According to r2SCAN+rVV10, Ag2Ge2RuS5 (space group P1) has a formation enthalpy of -0.32 eV/atom.